Within r2SCAN, rhombohedral Sc4AgInAl2 (R-3m, no. 166) is found to have a bulk elastic modulus of 81 GPa.

Within r2SCAN, tetragonal Ti5Fe3 (P4/mmm, no. 123) is found to have an enthalpy of formation of -0.12 eV per atom.